Computed values

Formula & Space group & Case & Theory & Remark & Result \\
\hline
Ga2Al3As4Sb & R3m & - & PBEsol & - & ΔH$_f$ -0.30 eV atom⁻¹ \\
K4H2ClBr & P2/m & -3% biaxial strain in the (001) plane & DD-RSH-CAM & - & calculated E$_g$ 6.63 eV \\
CaPdCu$_4$ intermetallic & F$\bar{4}$3m & with the lattice vectors of CaPdAg$_4$ & PBEsol & - & density of states within about 0.2 eV of the Fermi energy 0.351 states/eV per atom \\
Ag$_3$Al intermetallic & P6$_3$/mmc & - & SCAN & - & density of states within about 0.2 eV of the Fermi energy 0.287 states/eV per atom \\
In2Ga3P3S3 & Pmm2 & - & DD-r2SCANH & - & calculated E$_g$ 2.43 eV \\
TaVSn & Imma & - & PBEsol & - & ΔH$_f$ 0.10 eV atom⁻¹ \\
Mg3PtCu2 & P4/mmm & - & MACE-MPA-0 (machine-learned potential) & doubtful: the cell is unstable against strain in DFT & isotropic shear modulus μ (Hill approximation) 28.27 GPa; isotropic Young's modulus in the Voigt–Reuss–Hill (VRH) scheme 75.63 GPa; elastic constant C$_{11}$ 87.91 GPa; elastic constant C$_{12}$ 72.42 GPa; elastic constant C$_{13}$ 71.87 GPa; elastic constant C$_{33}$ 91.85 GPa \\
Pb5SnTe6 & C2/m & +2.25% biaxial strain in the (100) plane & HSE06 & - & calculated E$_g$ (direct) 0.826 eV \\
Sc$_2$SSe$_2$ & Immm & +1.5% equibiaxial strain in (001) & r2SCAN0 & - & calculated E$_g$ 2.33 eV \\
tantalum tungsten boride (TaWB$_2$) & C2 & - & HSE06 & - & density of states within about 0.4 eV of the Fermi energy 0.273 states/eV per atom; max. Γ phonon freq. (computed cell) 683.9 cm⁻¹ \\
K$_2$Sr$_2$AsP & P$\bar{4}$m2 & - & PBEsol+SOC & doubtful & direction-averaged hole mass m$_h$ (harmonic mean) 1.342 m₀ \\
SrW2O6 & C2/m & -1.5% biaxial strain in the (001) plane, other dimensions held & HISS+SOC & - & calculated E$_g$ 3.03 eV \\
TiTaS$_3$Se & P3m1 & - & rVV10 & - & calculated E$_g$ 0.00 eV \\
rubidium lithium mercury telluride (RbLiHgTe$_2$) & I$\bar{4}$m2 & - & HSE06 & - & calculated E$_g$ (direct) 1.357 eV \\
Al$_2$GeS & I$\bar{4}$2d & biaxially strained by -1.5% in the (110) plane, cell otherwise fixed & LDA & without LO-TO splitting & ω$_{max}$(Γ) 407 cm⁻¹ \\
ZnSbInS$_4$ & Imma & - & DD-r2SCANH & - & calculated E$_g$ (direct) 2.304 eV \\